Calculated properties

Compound & Space group & Case & Theory & Remark & Result & experiment \\
\hline
HfNbC2 & R-3m & - & MACE-MPA-0 (machine-learned potential) & - & volume 11.9 Å3/atom & - \\
SnSi3 & No. 115 & - & MACE-MPA-0 (machine-learned potential) & - & G_VRH 31.84 GPa; Young's modulus (Voigt–Reuss–Hill average) 83.55 GPa; elastic modulus C11 119.9 GPa; elastic modulus C12 41.73 GPa; elastic modulus C13 59.28 GPa; elastic modulus C33 107.0 GPa & - \\
NbTaN2 & No. 174 & - & PET-OMAD-S (machine-learned potential) & - & lowest zone-center optical phonon frequency (negative if imaginary) 158.3 1/cm & - \\
Cs3As & No. 225 & at 2 GPa & r²SCAN+SOC & - & calculated Eg (direct) 1.493 eV & - \\
Ga2In2PAs3 & No. 6 & - & PET-OMat-S (machine-learned potential) & - & ΔEf -0.27 eV/atom & - \\
B4PAsSb2 & No. 8 & - & DFT-PBEsol & - & hole effective mass mh* harmonically averaged over directions 0.239 m₀ & - \\
AlGaTlP3 & No. 44 & - & PBE+D3 & - & conduction-band effective mass 0.07 m₀ & - \\
Fe2MnPd3Ni2 & Amm2 & - & DFT-PBE & not the ground state & density of states N(E) averaged over approximately EF ± 0.2 eV 0.912 states/eV per atom; spin polarisation near the Fermi level -64.91 %; maximum local spin moment 3.491 μ_B & - \\
Cu2Zn & No. 139 & -1% biaxial strain in the (001) plane & revPBE & - & volume 13.0 Å3/atom & - \\
Ru2GeSi & No. 4 & +1.5% uniaxial strain along [100] & DFT-PBEsol & - & maximum first-shell Ge–neighbour separation r_max 3.005 Å; mean ε_trans -0.541 % & - \\
InV3N4 & No. 221 & - & MACE-MPA-0 (machine-learned potential) & not the ground state & G_VRH 63.06 GPa; Young's modulus (Voigt–Reuss–Hill average) 172.8 GPa; elastic modulus C11 310.6 GPa; elastic modulus C12 176.7 GPa; elastic modulus C44 60.58 GPa; Hill-averaged Poisson ratio 0.370 & - \\
NbOS & - & sheet & DFT-PBE & - & density of states N(E) averaged over approximately EF ± 0.2 eV 1.193 states/eV per atom & - \\
GaIn2N3 & No. 164 & +1.5% biaxial strain in the (10-10) plane & PET-OMAD-S (machine-learned potential) & - & lowest zone-center optical phonon frequency (negative if imaginary) -43.69 1/cm & - \\
Ga2TeSe & No. 160 & -3.6% biaxial strain in the (0001) plane, other dimensions held & PET-OMAD-S+D3(BJ) (machine-learned potential) & - & lowest zone-center optical phonon frequency (negative if imaginary) 43.52 1/cm & - \\
Al3As3N8 & No. 6 & - & rev-vdW-DF2 & doubtful & hole effective mass mh* harmonically averaged over directions 1.644 m₀ & - \\
TiMo2ReS8 & P3m1 & +3% biaxial strain in the (0001) plane & RPBE & doubtful & density of states N(E) averaged over approximately EF ± 0.4 eV 0.291 states/eV per atom & - \\
InAg & No. 123 & started as P4/mmm & DFT-PBEsol & - & calculated bandgap energy 0.00 eV & - \\
GaAl4YN6 & No. 156 & - & DFT (LDA) & - & ΔEf -1.47 eV/atom & - \\
Sn3SiO8 & P2/m & at 10 GPa & DFT-PBEsol & - & conduction-band effective mass 0.25 m₀ & - \\
Li2ZrMoO6 & R3 & - & GW (G₀W₀@PBE) & - & calculated Eg (direct) 4.939 eV & - \\
SnMg2SiN4 & No. 82 & +1.6% uniaxial strain along [001], other dimensions held & PET-OMAD-S+D3(BJ) (machine-learned potential) & - & energy difference ΔE with respect to the unstrained lattice 1.732 meV per atom; uniaxial stress (+ tensile, − compressive) 2.894 GPa & - \\
PbMgFeH6 & F-43m & - & DFT-PBEsol & - & volume 9.1 Å3/atom & - \\
Hf2CdMgO6 & No. 31 & - & HSE06@PBE & - & calculated bandgap energy 4.82 eV & - \\
NbHfN2 & No. 174 & on the lattice of HfWN2 & DFT-PBE & - & density of states N(E) averaged over approximately EF ± 0.4 eV 0.378 states/eV per atom & - \\
hexagonal Gd2O3 & - & - & PET-OMat-S (machine-learned potential) & - & G_VRH 38.86 GPa; Young's modulus (Voigt–Reuss–Hill average) 106.5 GPa; elastic modulus C11 225.2 GPa; elastic modulus C12 136.9 GPa; elastic modulus C13 94.40 GPa; elastic modulus C33 164.9 GPa & Gd2O3 (monoclinic, C2/m): shear modulus 58 GPa (polycrystal, 293 K, zero porosity, read from graph); Gd2O3 (phase not stated): Young's modulus 124 GPa (ceramic, containing about 2% Tb, sintered at 1500 C) \\
InGa3Te4 & P3m1 & - & revTPSS & doubtful: it includes the strain energy of another functional's geometry & ΔEf -0.29 eV/atom & - \\
AlOCl & Pmmn & +2% uniaxial strain along [100], other dimensions held & MACE-MPA-0+D3(BJ) (machine-learned potential) & - & lowest zone-center optical phonon frequency (negative if imaginary) 110.8 1/cm & - \\
Si2GeO6 & No. 5 & -0.8% biaxial strain in the (010) plane & HSE06@PBE & - & calculated bandgap energy 6.51 eV & - \\
YAlO3 & R-3c & +1% uniaxial strain along [0001] & DFT-PBEsol & - & mean ε_trans -0.171 % & - \\
GeZrO4 & Pmmn & - & DFT-PBE & - & conduction-band effective mass 0.27 m₀ & - \\
Pt9Al2Ge & P-3m1 & - & DFT-PBEsol & - & volume 14.7 Å3/atom & - \\
In3Al3B2N8 & P3m1 & - & MACE-MPA-0 (machine-learned potential) & without LO-TO splitting & highest-frequency Γ mode without LO–TO splitting 1051 1/cm & - \\